Calculated properties

Within PET-OMat-S (machine-learned potential), clausthalite (PbSe) is found to have a formation energy of -0.57 eV per atom. Measurements on it find a formation enthalpy of -24.6 kcal/mol (298 K).